Calculated properties

Calculations on Au(100)/PbTe(100) with r²SCAN+rVV10 (remark: this method failed a lab check: work of separation) yield a work of separation of 1.17 J/m².

With r²SCAN+rVV10, we obtain for TiRu(100)/Ag3AsS3(11-20) a shortest distance across of 2.33 Å and an interface dipole of -1.02 eV.